Calculated properties

Task: estimate the DD-r2SCANH with spin-orbit coupling result for AgC₄N₃ [Fdd2, orthorhombic].
Answer: computed band gap 5.98 eV